Computed values

According to r²SCAN, an O atom (bonded to 2 In and 2 Zn; 3.70 Å from the defect) at an O vacancy holding one H (charge +1; as H on metal; the missing O was bonded to 2 In and 2 Zn; nearest metals In at 2.0 Å, Zn at 2.2 Å, In at 2.2 Å, Zn at 2.3 Å and Ga at 3.4 Å) in reduced-density amorphous InGaZnO$_{4}$ (ρ = 5.24 g cm⁻³) (remark: not checked against measurements; a learned potential made the glass; without the cell's charged background, about 0.2 eV higher per unit of positive charge; with the core hole its sign may differ) has an O 1s XPS binding energy shift (initial-state approximation) referenced to the mean of all O sites in the defect-free film of -0.10 eV and an initial-state contribution to the O 1s binding energy shift, referenced to the same atom with no defect present of 0.20 eV.